According to revPBE0, ordered ZnS₀.₈Se₀.₂ (R3m, no. 160) has a volume of 20.9 Å3/atom.